Simulation summary

formula & symmetry & case & method & remark & formation energy [eV] \\
\hline
LaCo2Zn5 & Immm & neutral Zn interstitial, 32-atom cell, from the pure elements & DFT (LDA) & doubtful: it includes the strain energy of another functional's geometry & 0.7 \\
Ga6AlAs6Sb & R3m & neutral As-on-Ga antisite (site 3 of 6), 42-atom cell, from the pure elements & OFR2 & doubtful: it includes the strain energy of another functional's geometry & 2.1 \\
Hf3S2SeTe3 & - & neutral Se vacancy in a sheet, 36-atom cell, from the pure elements & r2SCAN+D3(BJ) & - & 4.1 \\
monoclinic V$_{3}$Mo$_{5}$N$_{8}$ & #10 & neutral vanadium-on-Mo antisite defect (site 1 of 4), 32-atom supercell, elemental reference states & MS-PBEl & doubtful: it includes the strain energy of another functional's geometry & -1.7 \\
tetragonal IrIn$_{8}$O$_{8}$ & #139 & $\mathrm{C_{i}}$ (q = 0) center, 34-atom supercell, elemental reference states & r2SCAN+D3(BJ)-ATM & doubtful: it includes the strain energy of another functional's geometry & 1.2 \\
Cu2HgO4 & I41/amd & neutral H interstitial, 28-atom cell, from the pure elements & DFT (r2SCAN) & - & -0.9 \\
hexagonal HfNi$_{3}$Ge$_{2}$ & #194 & $\mathrm{Hf_{Ni}}$ (q = 0) center (14-fold site), 36-atom supercell, elemental reference states & DFT-PBEsol & - & 0.6 \\
LaScGa6 & P4/mmm & neutral N interstitial, 32-atom cell, from the pure elements & optB86b-vdW & doubtful: it includes the strain energy of another functional's geometry & 0.1 \\
rhombohedral LaFeAl$_{2}$O$_{6}$ & #146 & $\mathrm{Fe_{Al}}$ (q = 0) center (site 2 of 2), 40-atom supercell, elemental reference states & hybrid DFT (HSE06) & not the ground state; doubtful: it includes the strain energy of another functional's geometry & 3.7 \\
monoclinic Ti$_{8}$C$_{2}$N$_{3}$ & #12 & $\mathrm{V_{N}}$ (q = 0) center (site 2 of 2), 26-atom supercell, elemental reference states & DFT (r2SCAN) & - & 4.9 \\
NaCl-type SnSe & - & $\mathrm{Li_{i}}$ (q = 0) center, 32-atom supercell, Sn-rich conditions & MACE-MPA-0 (machine-learned potential) & - & -0.7 \\
tetragonal ordered ZnS$_{0.75}$Te$_{0.25}$ & #115 & $\mathrm{O_{i}}$ (q = 0) center, 32-atom supercell, elemental reference states & DFT-PBEsol & - & -0.5 \\
cubic Hf$_{3}$ZrCN$_{3}$ & #221 & $\mathrm{V_{C}}$ (q = 0) center, 32-atom supercell, elemental reference states & DFT (r2SCAN) & - & 2.4 \\
monoclinic ordered W$_{0.6875}$Mo$_{0.3125}$ & #6 & $\mathrm{V_{W}}$ (q = 0) center (site 1 of 8), 32-atom supercell, W-rich conditions & PET-OMat-S (machine-learned potential) & - & 3.2 \\
Pt2Ge & I4/mmm & neutral Pt vacancy, 24-atom cell, Ge-rich & MACE-MPA-0 (machine-learned potential) & - & 0.3 \\
monoclinic In$_{4}$Al$_{2}$N$_{3}$P$_{3}$ & #8 & $\mathrm{V_{N}}$ (q = 0) center (2-fold site), 36-atom supercell, elemental reference states & DFT-PBEsol & - & 2.2 \\
rhombohedral V$_{2}$AlN & #166 & $\mathrm{N_{i}}$ (q = 0) center, 28-atom supercell, elemental reference states & rMS-RPBEl & doubtful: it includes the strain energy of another functional's geometry & -0.7 \\
tetragonal CrCo$_{3}$ & #123 & $\mathrm{V_{Cr}}$ (q = 0) center, 32-atom supercell, Co-rich conditions & DFT-PBEsol & doubtful & 2.5 \\
Re$_{2}$Mo$_{3}$S$_{7}$Te$_{3}$ & Cm, no. 8 & neutral sulfur antisite on the rhenium site (site 1 of 2), 30-atom cell, from the pure elements & r2SCAN+rVV10 & - & 2.5 \\
tetragonal SrPdMnGe$_{2}$ & #119 & $\mathrm{Mn_{Pd}}$ (q = 0) center, 25-atom supercell, elemental reference states & DFT-PBEsol & doubtful: the cells may be in different spin or electronic states, so their differences needn't come from the stated change & 1.1 \\
Nb3W2Mo & P4mm & neutral Mo-on-Nb antisite (next to 4 Mo and 4 W), 24-atom cell, from the pure elements & PET-OMAD-S (machine-learned potential) & - & 0.1 \\
monoclinic MgAu$_{3}$Cu & #15 & $\mathrm{V_{Mg}}$ (q = 0) center, 30-atom supercell, elemental reference states & DFT-PBEsol & - & 2.0 \\
NiCdF6 & R-3 & neutral Ni interstitial, 32-atom cell, from the pure elements & MS2 & doubtful: it includes the strain energy of another functional's geometry & -2.9 \\
trigonal ordered InP$_{0.5}$As$_{0.25}$Sb$_{0.25}$ & #156 & $\mathrm{Sb_{In}}$ (q = 0) center (next to 1 As and 3 Sb), 32-atom supercell, elemental reference states & MACE-MPA-0 (machine-learned potential) & - & 0.9 \\
cubic PtAu$_{7}$ & #225 & $\mathrm{Au_{i}}$ (q = 0) center, 32-atom supercell, Pt-rich conditions & optB88-vdW & doubtful: it includes the strain energy of another functional's geometry & 5.0 \\
Sc3GaAl2N6 & Pm & neutral N vacancy (site 6 of 6), 24-atom cell, from the pure elements & hybrid DFT (HSE06) & doubtful: it includes the strain energy of another functional's geometry & 3.9 \\
orthorhombic PdTe$_{2}$ & #62 & $\mathrm{V_{Pd}}$ (q = 0) center, 24-atom supercell, Te-rich conditions & SG4 & doubtful: it includes the strain energy of another functional's geometry & 0.8 \\
monoclinic K$_{4}$HClBr$_{2}$ & #10 & $\mathrm{Cu_{i}}$ (q = 0) center, 32-atom supercell, elemental reference states & DFT (r2SCAN) & - & 2.2 \\
rhombohedral SrRu$_{2}$IrGa$_{4}$ & #166 & $\mathrm{Ru_{Sr}}$ (q = 0) center, 32-atom supercell, elemental reference states & hybrid DFT (HSE06) & doubtful: it includes the strain energy of another functional's geometry & 3.6 \\
tetragonal Ca$_{2}$IrSn$_{8}$ & #123 & $\mathrm{V_{Sn}}$ (q = 0) center (site 2 of 3), 33-atom supercell, elemental reference states & DFT-PBEsol & - & 0.9 \\
trigonal Zr$_{8}$In$_{2}$C$_{3}$N$_{3}$ & #164 & $\mathrm{V_{N}}$ (q = 0) center (site 2 of 2), 48-atom supercell, elemental reference states & vdW-DF3-opt1 & doubtful: it includes the strain energy of another functional's geometry & 4.5 \\
ZrNiAuAl & P-6m2 & neutral Zr vacancy (8-fold site), 32-atom cell, from the pure elements & DFT (r2SCAN) & - & 3.3 \\